Simulation summary

According to r²SCAN molecular dynamics, the recoil ejection of Ti from the surface of (100) surface of TiN, initially bare, with 11.2 oxygen atoms added per square nanometer (Ti launched straight out along the surface normal, 1×Ti-N + 4×Ti-O bonds, 0.42 Å under the highest atom, A = 0.71 nm², T = 0 K) (remark: not checked against measurements; the free atom's calculated spin isn't the real one's) has an outward kinetic energy left to the Ti once it has escaped (estimated after a recoil of 23.52 eV) of 1.29 eV and an outward kinetic energy left to the Ti once it has escaped (estimated after a recoil of 26.28 eV) of 4.24 eV.